Calculated properties

Task: estimate the DD-r2SCAN result for the point defect Tc_Sn in cassiterite (tin(IV) oxide) (most favourable atomic arrangement for each defect charge) (remark: not checked against measurements).
Answer: relaxation volume ΔV_rel of the +2 charge state, Fermi energy at the valence band edge -5.4 Å³ and relaxation volume for q = +2, EF at the CBM 11.9 Å³

Q: What does DFT (r2SCAN) give for the point defect Ru_Mo in cubic trimolybdenum silicide (space group Pm-3n) (chemical potentials bounded by the elemental phases or spontaneous vacancy formation, competing compounds not considered) (remark: not checked against measurements)?
A: The Ru impurity formation energy in the Mo-rich limit, referenced to bulk Ru is 0.53 eV and the Ru impurity formation energy in the Si-rich limit, referenced to bulk Ru is 0.09 eV.